Computed values

PBE0-D3(BJ) gives the gas-phase reaction WOCl4(AsH3) → WOCl4 + AsH3 a W-As distance to the leaving ligand in the reactant of 3.007 Å, a total Wiberg-Mayer bond order to the leaving ligand of 0.23, a relaxed force constant of the bond that breaks of 30 N/m, a Bader charge on the leaving ligand in the reactant of 0.11 e and an electronic dissociation energy to unrelaxed fragments of 56 kJ/mol.

PBE0-D3(BJ) predicts that the gas-phase reaction WCl5(AsH3) → WCl5 + AsH3 has a W-As distance to the leaving ligand in the reactant of 2.687 Å, a total Wiberg-Mayer bond order to the leaving ligand of 0.46, a relaxed force constant of the bond that breaks of 87 N/m, a Bader charge on the leaving ligand in the reactant of 0.23 e and an electronic dissociation energy to unrelaxed fragments of 116 kJ/mol.